Calculated properties

At the r2SCAN meta-GGA level, aluminum-doped SiGe (F-43m) with a dopant concentration of 8.7×10²⁰ atoms/cm³ (3.7% of the germanium replaced) (ordered alloy, periodic array of neutral dopants, at the undoped r2SCAN lattice, no spin-orbit coupling) (remark: not checked against measurements) shows a Fermi level below the valence band edge (undoped host with as many holes in jellium) of 0.328 eV. At the LAK on r²SCAN geometries level, Al-substituted Si3Ge (P-4m2, 2.08% of Si atoms replaced, dopant density 7.5×10²⁰ cm⁻³) (ordered alloy, periodic array of neutral dopants, site beside 2 Si and 2 Ge, at the undoped r2SCAN lattice, site symmetry mm2, no spin-orbit coupling) (remark: not checked against measurements; another form is close in energy, and other methods may prefer it) shows a Fermi level below the valence band edge of 0.256 eV and a Fermi level below the conduction band edge of 1.129 eV. According to HSE06 on r²SCAN geometries, heavily doped Ge (Fd-3m) with Ga substituting for 1.85% of the host atoms (8.1×10²⁰ cm⁻³) (periodic array of neutral dopants, at the undoped r2SCAN lattice, no spin-orbit coupling, conduction band edge taken at L) (remark: not checked against measurements) has a Fermi level below the valence band edge (undoped host with as many holes in rigid bands) of 0.358 eV and a density of states at the Fermi level (undoped host with as many holes in rigid bands) of 3.7e+21 per eV per cm³. According to r²SCAN on r²SCAN+rVV10 geometries, substitutionally doped 2H-WS2 (P63/mmc, As on S, site fraction 6.25%, N_As = 2.3×10²¹ cm⁻³) (bulk layered crystal, periodic array of neutral dopants, at the undoped r2SCAN+rVV10 lattice, no spin-orbit coupling) (remark: not checked against measurements) has a Fermi level below the valence band edge (undoped host with as many holes in rigid bands) of 0.729 eV and a density of states at the Fermi level (undoped host with as many holes in rigid bands) of 9.6e+21 per eV per cm³. At the r2SCAN meta-GGA level, boron-doped SiGe (F-43m) with a dopant concentration of 2.2×10²⁰ atoms/cm³ (0.926% of the germanium replaced) (ordered alloy, periodic array of neutral dopants, at the undoped r2SCAN lattice, no spin-orbit coupling) (remark: not checked against measurements) shows a Fermi level below the valence band edge of 0.135 eV and a Fermi level below the conduction band edge of 0.902 eV. At the HSE06 on r²SCAN+rVV10 geometries level, 2H-WS2 (P63/mmc) substitutionally doped with phosphorus to 7.7×10²⁰ cm⁻³ (2.08% of the sulfur sites) (bulk layered crystal, periodic array of neutral dopants, at the undoped r2SCAN+rVV10 lattice, no spin-orbit coupling) (remark: not checked against measurements) shows a Fermi level below the valence band edge (undoped host with as many holes in rigid bands) of 0.454 eV and a density of states at the Fermi level (undoped host with as many holes in rigid bands) of 2.9e+21 per eV per cm³. According to TASK on r²SCAN+rVV10 geometries, 2H-WS2 (P63/mmc) substitutionally doped with tantalum to 7.7×10²⁰ cm⁻³ (4.17% of the tungsten sites) (bulk layered crystal, periodic array of neutral dopants, at the undoped r2SCAN+rVV10 lattice, no spin-orbit coupling) (remark: not checked against measurements) has a Fermi level below the valence band edge (undoped host with as many holes in rigid bands) of 0.441 eV and a density of states at the Fermi level (undoped host with as many holes in rigid bands) of 3e+21 per eV per cm³. According to r²SCAN on r²SCAN+rVV10 geometries, 2H-MoSe2 (P63/mmc) with Nb on 4.17% of the Mo sites (6.7×10²⁰ cm⁻³) (bulk layered crystal, periodic array of neutral dopants, at the undoped r2SCAN+rVV10 lattice, no spin-orbit coupling) (remark: not checked against measurements) has a Fermi level below the valence band edge (undoped host with as many holes in rigid bands) of 0.287 eV and a density of states at the Fermi level (undoped host with as many holes in rigid bands) of 3.8e+21 per eV per cm³.